Computed values

Crystal & System & Method & Remark & Result \\
\hline
reaction Mo(PhEt)2* → Mo(cyclo[C(CHCH3)CHCHCHCHCH])(PhEt)* + H* on Mo(110) & PhEt: ethylbenzene & harmonic transition-state theory on rev-vdW-DF2 & this method missed its lab check on barriers & log10 of the forward rate constant in s⁻¹ (200 °C) 10.6; log10 of the forward rate constant in s⁻¹ (300 °C) 11.1; log10 of the forward rate constant in s⁻¹ (400 °C) 11.5; log10 of the backward rate constant in s⁻¹ (300 °C, per site at unit coverages) -21.1; log10 of the reaction probability per collision from the gas (300 °C) 0.0 \\
CH$_4$* dissociation to CH$_3$* + H* on CH/Ru(0001) with 13.8 CH species/nm² & supercell area of 1.02 nm² & harmonic transition-state theory on rev-vdW-DF2 & this method missed its lab check on clean surfaces' barriers & log10 of the forward rate constant in s⁻¹ (200 °C) -7.9; log10 of the forward rate constant in s⁻¹ (300 °C) -4.8; log10 of the forward rate constant in s⁻¹ (400 °C) -2.6; log10 of the backward rate constant in s⁻¹ (300 °C, per site at unit coverages) 11.4; log10 of the reaction probability per collision from the gas (300 °C, if the layer doesn't block it) -16.6 \\
the reaction TiF2* → TiF* + F* on Si-terminated C54-TiSi2(111) & - & harmonic transition-state theory on optB88-vdW//rev-vdW-DF2 & the same calculation in rev-vdW-DF2 missed its lab check on barriers & log10 of the forward rate constant in s⁻¹ (200 °C) 8.5; log10 of the forward rate constant in s⁻¹ (300 °C) 9.1; log10 of the forward rate constant in s⁻¹ (400 °C) 9.6; log10 of the backward rate constant in s⁻¹ (300 °C, per site at unit coverages) 9.6 \\
reaction Rh(C2H4)2(Cp)* + H* → Rh(C2H4)2* + CpH* on Rh(111) precovered with 5.1 H per nm² & supercell area of 1.57 nm² & harmonic transition-state theory on r2SCAN+rVV10//rev-vdW-DF2 & the same calculation in rev-vdW-DF2 missed its lab check on clean surfaces' barriers; the barrier may be too low, as DFT didn't follow the whole path; DFT didn't follow the whole path; the slab's lower magnetic state isn't used; may be too fast, as any rise to the separated fragments isn't counted & log10 of the forward rate constant in s⁻¹ (200 °C, per site at unit coverages) 0.9; log10 of the forward rate constant in s⁻¹ (300 °C, per site at unit coverages) 3.1; log10 of the forward rate constant in s⁻¹ (400 °C, per site at unit coverages) 4.7 \\
reaction Ir(cod)(Cp)* + O* → Ir(Cp)* + cyclo[CH(O)CH2CH2CHCHCH2CH2CH]* on Ir(111) & cod: 1,5-cyclooctadiene & harmonic transition-state theory on rev-vdW-DF2 & this method missed its lab check on barriers; the path may rise further; only an estimate, as no saddle converged & log10 of the forward rate constant in s⁻¹ (200 °C, per site at unit coverages) 10.6; log10 of the forward rate constant in s⁻¹ (300 °C, per site at unit coverages) 11.0; log10 of the forward rate constant in s⁻¹ (400 °C, per site at unit coverages) 11.3; log10 of the backward rate constant in s⁻¹ (300 °C, per site at unit coverages) -5.1 \\
SiBr$_3$(ads) → SiBr$_2$(ads) + Br(ads) on the W(110) surface & - & harmonic transition-state theory on RPBE//rev-vdW-DF2 & a reactant or product has no intact minimum; further bonds break past the saddle & log10 of the forward rate constant in s⁻¹ (200 °C) 11.9; log10 of the forward rate constant in s⁻¹ (300 °C) 12.0; log10 of the forward rate constant in s⁻¹ (400 °C) 12.0 \\
the reaction H2* → 2 H* on Hf/N-terminated HfN(100) & - & harmonic transition-state theory on r2SCAN+rVV10//rev-vdW-DF2 & the same calculation in rev-vdW-DF2 missed its lab check on barriers; the program warned about an electronic state & log10 of the forward rate constant in s⁻¹ (200 °C) 7.9; log10 of the forward rate constant in s⁻¹ (300 °C) 8.6; log10 of the forward rate constant in s⁻¹ (400 °C) 9.0; log10 of the backward rate constant in s⁻¹ (300 °C, per site at unit coverages) 1.1; log10 of the reaction probability per collision from the gas (300 °C) -3.4 \\
formation of adsorbed Cp and H from adsorbed cyclopentadiene on the RuAl(100) slab terminated by aluminum & - & harmonic transition-state theory on rev-vdW-DF2 & this method missed its lab check on barriers & log10 of the forward rate constant in s⁻¹ (200 °C) 6.0; log10 of the forward rate constant in s⁻¹ (300 °C) 7.4; log10 of the forward rate constant in s⁻¹ (400 °C) 8.3; log10 of the backward rate constant in s⁻¹ (300 °C, per site at unit coverages) 5.2; log10 of the reaction probability per collision from the gas (300 °C) 0.0 \\